DFT results

When Sr<sub>2</sub>TeI<sub>2</sub> in P-3m1, No. 164 (under biaxial strain of +2% in the (0001) plane, other dimensions fixed) is calculated with B1WC, the calculated smallest direct gap is 4.184 eV.
We ran DFT-PBEsol on Sr2CaTe3 in P-3m1 and found that its lowest optical phonon at the zone centre (negative if imaginary) is 66.36 cm⁻¹, its mean electronic relative permittivity is 6.498, its long-wavelength refractive index (mean over directions) is 2.549 and its birefringence (extraordinary less ordinary index) is 0.003.
When AlGaPd in F-43m, No. 216 is calculated with DFT (r2SCAN) (remark: doubtful: two programs disagree under PBEsol), the resistivity at 300 K is 8 μΩ cm.
We ran DFT-PBEsol on Mo<sub>3</sub>Si<sub>2</sub> in P4/mbm, No. 127 (lattice parameters set to Nb<sub>3</sub>Si<sub>2</sub> values) and found that its mean distance to the nearest neighbour is 2.588 Å and its mean distance from the Mo site to its first shell of neighbours is 2.623 Å.
When AuPt in P-6m2 is calculated with hybrid DFT (HSE06), the lowest optical phonon at the zone centre (negative if imaginary) is 101.0 cm⁻¹.
When Ti<sub>4</sub>C<sub>2</sub>GeZn in P-6m2, No. 187 is calculated with SevenNet-l3i5 (machine-learned potential), the elastic constant C44 is 66.35 GPa, the Poisson's ratio (Hill average) is 0.278, the longitudinal speed of sound in a polycrystal is 6.459 km/s, the transverse speed of sound in a polycrystal is 3.583 km/s and the elastic Debye temperature is 497.8 K.
We ran DFT (LDA) on AlGaHgSc in Pmmm, No. 47 and found that its lowest optical phonon at the zone centre (negative if imaginary) is 79.73 cm⁻¹.
We ran PET-OMat-S (machine-learned potential) on CoFeCrGe in F-43m, No. 216 and found that its shear modulus (Hill average) is 59.64 GPa, its Young's modulus (Hill average) is 156.8 GPa, its elastic constant C11 is 181.7 GPa, its elastic constant C12 is 120.0 GPa, its elastic constant C44 is 92.54 GPa and its Poisson's ratio (Hill average) is 0.314.
When Zn<sub>3</sub>BeS<sub>4</sub> in R3m, No. 160 is calculated with DFT (r2SCAN), the energy relative to the P-43m structure is 17.05 meV/atom.
We ran DFT (r2SCAN) on CaMg<sub>2</sub>BN<sub>3</sub> in P6<sub>3</sub>/mmc, No. 194 (under biaxial strain of -1.5% in the (0001) plane, other dimensions fixed) and found that its mean distance to the nearest neighbour is 1.754 Å, its shortest distance from Mg to its first shell of neighbours is 2.023 Å and its longest distance from Mg to its first shell of neighbours is 2.255 Å.
We ran DFT (r2SCAN) on Mg<sub>2</sub>CaNP in P4/mmm, No. 123 and found that its calculated smallest direct gap is 0.641 eV.
We ran DFT (r2SCAN) on BSi2Sb in I-42d and found that its density is 4.230 g/cm³, its mean distance to the nearest neighbour is 2.189 Å, its lattice constant a is 5.344 Å, its lattice constant c is 10.38 Å and its mean distance from the Sb site to its 4 nearest neighbours is 2.593 Å.
When ScRbC<sub>2</sub>S<sub>2</sub>O<sub>4</sub> in P-1, No. 2 is calculated with DFT-PBEsol, the hole mass (harmonic mean over directions) is 1.462 m_e, the shear modulus (Hill average) is 13.45 GPa, the Young's modulus (Hill average) is 34.42 GPa, the highest zone-centre vibration of the computed cell is 1440 cm⁻¹, the Poisson's ratio (Hill average) is 0.280 and the longitudinal speed of sound in a polycrystal is 4.098 km/s.
We ran DFT (r2SCAN) on Bi<sub>3</sub>Sr<sub>6</sub>IBr<sub>2</sub> in C2/m, No. 12 (+1.5% biaxial strain parallel to (001)) (remark: without LO-TO splitting) and found that its highest zone-center phonon is 131 cm-1.
When Ca<sub>2</sub>STe in P4/mmm, No. 123 is calculated with PBEsol on HSE06 bands with spin–orbit coupling, the electron mobility at 300 K (mean over directions) is 51.60 cm²/(V s), the electron mobility at 300 K (in the basal plane) is 65.86 cm²/(V s) and the electron mobility at 300 K (along c) is 23.09 cm²/(V s).
When Cu3Au-type Ni<sub>3</sub>Pt (+2% biaxial strain parallel to (110)) is calculated with WC, the magnetic moment is 0.6 μB/atom. Experiment gives unstrained Ni3Pt (Cu3Au type, Pm-3m) a saturation moment per atom of 0.415 μB (0 K, ordered state).